Computed values

Within r2SCAN+rVV10, a single Ru adatom on the W(110) surface whose outermost layer is one-quarter Sb (remark: the adatom is metastable, as it's lower once it enters or rearranges the surface; the adatom is partly embedded, or the surface buckles under it; the added element's arrangement is assumed) is found to have a nearest W neighbor distance at the minimum-energy binding site of 2.39 Å, a height h at the preferred adsorption site, above the top atom of the clean surface of 0.64 Å, a QTAIM (Bader) charge at the minimum-energy site of -0.66 e and an abs(m_s) of the adatom from Hirshfeld partitioning, lowest-energy adsorption site of 0.00 μB.